Calculated properties

At the hybrid DFT (HSE06) level, tetragonal Sc3NiCu2 (P4/mmm) shows a density of states within about 0.2 eV of the Fermi energy of 0.593 states/eV per atom.
According to PET-OMat-S (machine-learned potential), tetragonal Au4Ag3 (I4/mmm) (remark: without LO-TO splitting) has a highest phonon wavenumber at q = 0 (without LO–TO splitting) of 150 cm-1.
According to DFT (PBEsol), rhombohedral Sc2ZnSnO6 (R3) (-1% uniaxial strain along [0001]) has a volume of 11.5 Å³/atom.
According to hybrid DFT (HSE06), tetragonal CoPt2Cu (P4/mmm) has a density of states within about 0.2 eV of the Fermi energy of 0.343 states/eV per atom, a spin polarisation in the vicinity of the Fermi level of -26.29 %, an isotropic shear modulus μ (Hill approximation) of 64.81 GPa, a Young's modulus (Voigt–Reuss–Hill average) of 174.1 GPa, an elastic tensor component C11 of 320.5 GPa and an elastic tensor component C12 of 85.57 GPa.
At the DFT (r2SCAN) level, Sc3S2 (R-3m) (-1.2% uniaxial strain along [0001]) shows a volume of 19.5 Å³/atom.
According to PET-OMAD-S (machine-learned potential), cubic ZrCu2Zn (Fm-3m) (remark: without LO-TO splitting) has a highest phonon wavenumber at q = 0 (without LO–TO splitting) of 224 cm-1.
At the DFT (r2SCAN) level, NaLiAg2HfS4 (P-42m) (+2% biaxial strain in the (001) plane) shows a static k value of 6.7.
At the vdW-DF-C09 level, tetragonal Ba2STe (P4/mmm) (remark: without LO-TO splitting) shows a highest phonon wavenumber at q = 0 (without LO–TO splitting) of 147 cm-1.